Simulation summary

Within vdW-DF-C09, Ti2VRh9 intermetallic (P-3m1, trigonal) (remark: doubtful: it includes the strain energy of another functional's geometry) is found to have an E_mix (ref. TiRh3 and VRh3, both Pm-3m) of -6.936 meV/atom.